At the r2SCAN level, the intermetallic NiAg2Al5(11-20) surface (R3m) (7.1 Å thick layer) (remark: doubtful: it includes the strain energy of another functional's geometry) shows a γ_surf of 1.11 J/m^2.